Simulation summary

Task: estimate the r²SCAN result for MgCaZn<sub>3</sub>O<sub>5</sub> (space group Imm2).
Answer: static ε<sub>r</sub> 8.0